{"compound": "Sr3InO", "space_group": "Pm-3m", "method": "SevenNet-l3i5 (machine-learned potential)", "V/N [Å3/atom]": 29}